Calculated properties

compound & system & theory & largest principal self-force constant with all other atoms frozen [eV/Å²] & middle eigenvalue of the on-site force-constant matrix with all other atoms held fixed [eV/Å²] & on-site force constant along the softest direction (all other atoms fixed) [eV/Å²] \\
\hline
alpha-quartz silicon(IV) oxide & H at an interstitial site complexed with an O self-interstitial, charge 0, C1 symmetry, atom: the defect's O, with 1 H, 1 Si and 2 O as neighbours & DFT-r2SCAN & 50.7 & 9.47 & 7.71 \\